PW6B95-D3(BJ)//ωB97X-D3(BJ) gives the product complex of the gas-phase abstraction Rh(MeCp)(chd) + F → Rh(cyclo[CH2CHCHCHCHCH])(MeCp) + HF (doublet; chd: 1,3-cyclohexadiene) (remark: not checked against measurements) an enthalpy at 298 K relative to the separated reactants of -255.0 kJ/mol. RPBE predicts that the N-decorated bcc W Σ3(110) twist GB (1 solute atom per 0.85 nm²) (remark: only its sign in r2SCAN was checked against measurements) has a Rice-Wang change in the work of separation per solute atom (negative if embrittling) (solute left where the cleavage finds it) of -1.80 eV. r2SCAN molecular dynamics gives the recoil ejection of SiI from the surface of Si(111), with one H on each top Si atom, then modified (H replaced by I: 0.9 per nm²) (kick along the outward normal to the group SiI as a whole, which has 3 Si-Si bonds to the surface and whose Si lies 2.49 Å below the highest atom, 1.15 nm² cell at 0 K, one trajectory after a recoil of 30.81 eV) a force pulling the SiI back (at 63.31 fs) of 1.49 eV/Å and a force pulling the SiI back (at 73 fs) of 1.01 eV/Å. r2SCAN ΔSCF on HSE06 geometries predicts that an O atom (bonded to 1 Si at 1.59 Å and 1 Ga at 1.78 Å with an angle of 123°; 2.8 Å from the defect's centre; 1.5 Å into the amorphous SiO2 from the interface at the N face (000-1) of GaN) at an N dangling bond (backed by three Ga) with S in place of the N (charge 0; 0.4 Å into the GaN from the interface at the N face (000-1) of GaN) in a stack of SiO2 on the polar faces of GaN (remark: atoms' shifts narrowly missed their lab check; one small model of the interface) has a core-level O 1s binding-energy shift (relative to the mean line inside the amorphous SiO2 without the defect) of -1.49 eV. r2SCAN+rVV10 gives the etch step *Zn + *SH + HF(g) + HF(g) → *Zn-F + HF(g) + H2S(g) (HF turning SH into H2S, with a second HF as the proton's relay) on zinc-blende ZnS(110), with one H2S for each top Zn, a third of them split into SH and H (1.22 nm² cell) (remark: not checked against measurements; other bonds change too; the reference surface relaxed to a lower form) a reaction energy (from the separated reactants to the separated products) of 0.89 eV. HSE06 hybrid DFT gives the Sc–vacancy complex (ScSi–VC) in 4H-SiC (hk pair with h on the C sublattice and k on the Si sublattice, net magnetic moment 0 μB when the charge is +1 and 1 μB when it is 0) (remark: such barriers missed their lab check, and real ones can be far lower) a Marcus capture barrier (electron capture at charge +1) of 0.65 eV, a classical capture barrier from the configuration-coordinate curves (hole capture at charge 0) of 0.59 eV and a Marcus capture barrier (hole capture at charge 0) of 0.57 eV. r2SCAN+rVV10//rev-vdW-DF2 gives Si3H8* → SiH3SiHSiH3* + H* on F-precovered, Si-terminated TaSi2(10-12) (15.7 F/nm²) (periodic surface cell of 1.53 square nanometres) (remark: the same calculation in rev-vdW-DF2 missed its lab check on clean surfaces' barriers; the layer has a lower arrangement that the search missed; the surface itself rearranges; counts from the reactant's rearranged layer; the top may be too high, as its layer is in a higher form than the reactant's; the search may have missed a lower arrangement of the layer; may include a further rebuilding of the surface; it binds differently on the clean surface) an energy of the transition state less that on the clean surface, both relative to the gas of 1.59 eV. r2SCAN meta-GGA predicts that an O atom (bonded to 3 Ga; 3.33 Å from the defect) at an O vacancy (charge +2; the missing O was bonded to 2 Ga and 2 Zn; nearest metals Ga at 2.1 Å, Zn at 2.2 Å, Ga at 2.4 Å, Ga at 3.5 Å and Zn at 3.5 Å) in amorphous GaZnO_x (Ga/Zn = 2/1) (remark: such values missed their lab check; a learned potential made the glass; includes a lasting rearrangement of the glass) has a quadrupole coupling C_Q of ¹⁷O of 5.85 MHz and a field-gradient asymmetry η of 0.54. LAK on r2SCAN geometries predicts that an O atom (bonded to 3 In and 1 Ga; 3.85 Å from the defect) at an O vacancy holding two H (charge +2; as one H on metal and a hydroxyl; the missing O was bonded to 1 In and 2 Ga; nearest metals Ga at 1.8 Å, Ga at 2.0 Å, In at 2.6 Å, In at 3.3 Å and In at 3.3 Å) in amorphous InGaO_x (In/Ga = 2/1) (remark: such values missed their lab check; a learned potential made the glass; includes a lasting rearrangement of the glass; the sign means little, as η is near 1) has a quadrupole coupling C_Q of ¹⁷O of 2.50 MHz. DD-r2SCAN predicts that Cu on Zn's site next to S on O's site in wurtzite ZnO (P63mc) (in its lowest form at each charge) (remark: not checked against measurements) has a relaxation volume (charge 0) of 11.3 Å³, a slope of the formation energy with tensile biaxial strain in the (001) plane (charge 0) of -121 meV/%, a slope of the formation energy with tensile strain under uniaxial stress along [100] (charge 0, minimum over orientations) of -58 meV/% and a slope of the formation energy with tensile strain under uniaxial stress along [100] (charge 0, maximum over orientations) of -20 meV/%. r2SCAN-D4//ωB97X-D3(BJ) predicts that the RhCl3···CH3CH2I precursor complex on the gas-phase oxidative-addition pathway to Rh(C2H5)Cl3I (multiplicity = 1) (remark: not checked against measurements; a ground state's spin is unsure) has an enthalpy at 298 K relative to the separated reactants of -86.6 kJ/mol. r2SCAN+rVV10 predicts that the reaction PH3(g) → PH2* + H* (dissociative adsorption; PH2 goes to the In atom and H to the As atom) at a threefold atom at the trench's edge and the dimer atom that it bears (bare In and bare As) on clean InAs(001)-β2(2×4) (2.96 nm² cell) (remark: this method missed its lab check on barriers) has an activation barrier (from the adsorbed state) of 1.17 eV, a transition-state energy (relative to the separated reactants) of 0.50 eV and a reverse barrier of 1.11 eV. optB88-vdW//rev-vdW-DF2 predicts that H transfer from adsorbed SiHCl3 to the surface, leaving adsorbed SiCl3, on Si-terminated C54-TiSi2(111) already bearing 1.7 C6H6 per square nanometer (periodic surface cell of 1.82 square nanometres) (remark: the same calculation in rev-vdW-DF2 missed its lab check on clean surfaces' barriers; any barrier to entering the layer is left out; no saddle, as the path falls straight to the products) has an energy of the proposed path's top relative to the gas-phase reactant of -0.63 eV. PBEsol ΔSCF on r2SCAN+rVV10 geometries gives a surface Si atom (bonded to 3 Si and Ge, and to Ru of the adsorbate; 1.7 Å below the adsorbate-free surface's top heavy atom) beside intact adsorbed Ru(EtCp)2 on clean Si0.5Ge0.5(100)-p(2×2) with buckled dimers (adsorbate coverage of 0.82 per nm²) (remark: its lab check passed, but had no case like this; one random arrangement of the alloy; partly dissociated, with a bond stretched by over 18%) a core-level Si 2p3/2 binding energy (from the vacuum level of the adsorbate-free surface, calibrated to one measured line) of 104.39 eV and a core-level Si 2p3/2 binding-energy shift (relative to the substrate's own line) of 0.10 eV. optB88-vdW on rev-vdW-DF2 geometries predicts that an ordered monolayer of the carboxylic acid C7HF5O2 (R-COOH → RCOO* + H*, R = pentafluorophenyl, H* on a surface anion) on clean rutile SnO2 (110) surface (3.11 molecules/nm², 2 per cell) (remark: not checked against measurements; sensitive to the slab's thickness) has a reaction energy per molecule (from the uncoated surface and the gas, negative if favourable) of -2.95 eV. rev-vdW-DF2 gives Hacac adsorbed on Al/Ru-terminated RuAl(110) (Hacac: acetylacetone (enol)) a shortest bond from adsorbate C to surface Ru of 2.11 Å, a shortest bond from adsorbate O to surface Al of 1.99 Å, a shortest bond from adsorbate O to surface Ru of 2.21 Å, a longest C-C bond length within the adsorbate of 1.51 Å and a longest C-O bond length within the adsorbate of 1.47 Å.